First-principles data

Within r2SCAN meta-GGA, Sc4Y3NaSi3Te in P4/nmm is found to have a shear modulus of 40 GPa and an elastic modulus of 98 GPa.
Ge7V3O20 in Cmmm was studied in r2SCAN+U, where its shear modulus equals 149 GPa and its elastic modulus equals 374 GPa.
ordered CoGa0.5Al0.5 in Fm-3m was studied in r2SCAN meta-GGA, where its shear modulus equals 118 GPa and its elastic modulus equals 290 GPa.
Within r2SCAN+rVV10, CdRbSF in P63mc is found to have a shear modulus of 14 GPa and an elastic modulus of 36 GPa.